DFT results

cubic diamond (C), complex formed by a substitutional N dopant and a substitutional N dopant, charge +1, spin 1/2, about D3d symmetry, nucleus: C with 4 C at 1.53 to 1.54 Å, 3.74 Å from the atom with the most spin, mean of 6 alike | r²SCAN on HSE06 geometries (remark: in a test radical the isotropic part was over 25% off the all-electron value) | carbon-13 contact hyperfine coupling 4.75 MHz | b(¹³C) (where A∥ = a + 2b) 0.74 MHz
4H-SiC (P63mc), interstitial Pt, 4H polytype, charge +1, spin 1/2, about C1 symmetry, nucleus: C with 4 Si at 1.88 to 1.90 Å, 2.99 Å from the atom with the most spin | r²SCAN on HSE06 geometries (remark: in a test radical the isotropic part was over 25% off the all-electron value) | carbon-13 contact hyperfine coupling 23.6 MHz | b(¹³C) (where A∥ = a + 2b) 3.73 MHz